Computed values

- amorphous phase of InGaZnO$_{4}$ (270 K/ps quench), Ga atom (neighbours O at 1.79, 1.89 and 1.90 Å; nearest metal Ga at 2.98 Å; 1.7 Å from the defect) with the most spin in its sphere at an O vacancy (charge +1; the missing O was bonded to 1 In, 1 Ga and 2 Zn; nearest metals Ga at 1.7 Å, In at 2.4 Å, Zn at 2.4 Å, Zn at 2.9 Å and Zn at 3.4 Å): r²SCAN (remark: not checked against measurements; a learned potential made the glass; the structure isn't a minimum in HSE06; this method's Ga and In couplings were 30 to 70% too small in two measured radicals; the isotropic part lacks core polarization; this form is never the stable one in HSE06) isotropic average Tr(A)/3 of the ⁶⁹Ga hyperfine tensor 1459 MHz, ⁶⁹Ga hyperfine tensor eigenvalue closest to zero 1394 MHz, ⁶⁹Ga hyperfine coupling A$_{yy}$ (intermediate-magnitude principal value) 1401 MHz, largest-magnitude principal component of the gallium-69 hyperfine interaction 1580 MHz
- Ga$_{2}$O$_{3}$ in the amorphous phase, Ga atom (neighbours O at 1.83, 1.83 and 1.87 Å; nearest metal Ga at 2.82 Å; 2.0 Å from the defect) with the most spin in its sphere at an O vacancy holding one H (charge 0; as H on metal; the missing O was bonded to 3 Ga; nearest metals Ga at 1.7 Å, Ga at 2.0 Å, Ga at 2.2 Å, Ga at 3.0 Å and Ga at 3.4 Å): r²SCAN (remark: not checked against measurements; a learned potential made the glass; this method's Ga and In couplings were 30 to 70% too small in two measured radicals; the isotropic part lacks core polarization; this form is never the stable one in HSE06) isotropic average Tr(A)/3 of the ⁶⁹Ga hyperfine tensor 1448 MHz, ⁶⁹Ga hyperfine tensor eigenvalue closest to zero 1392 MHz, ⁶⁹Ga hyperfine coupling A$_{yy}$ (intermediate-magnitude principal value) 1398 MHz, largest-magnitude principal component of the gallium-69 hyperfine interaction 1554 MHz